First-principles data

When wurtzite MgO (P6$_{3}$mc) (under biaxial strain of +0.75% in the (0001) plane) is calculated with DFT (PBE), the static permittivity is 6.2. When unstrained MgO (cubic, Fm-3m) is measured, the static permittivity is 9.6.
We ran DFT (PBE) on CaCd2As2 (P-3m1) and found that its lattice constant a is 4.452 Å, its lattice constant c is 7.228 Å, its density is 5.552 g/cm³, its mean distance to the nearest neighbour is 2.807 Å, its shortest distance from Ca to its first shell of neighbours is 3.081 Å and its longest distance from Ca to its first shell of neighbours is 3.081 Å. In experiments on it, a = 4.391, c = 7.184 Å (CaAl2Si2 type, X-ray diffraction) and the density is 5.74 g/cm³ (CaAl2Si2 type, X-ray density, X-ray diffraction).
When KNbO3 (Amm2) (-0.75% biaxial strain in the (100) plane) is calculated with DFT (PBEsol), the longest distance from O to its first shell of neighbours is 1.994 Å and the strain normal to the (100) plane is 0.377 %.
When RuBC (P-6m2) is calculated with DFT (PBE) (remark: not the ground state), the density of states within about 0.2 eV of the Fermi level is 0.743 states/eV per atom, the spin polarisation near the Fermi level is -5.65 % and the largest spin moment on one atom is 0.834 μB.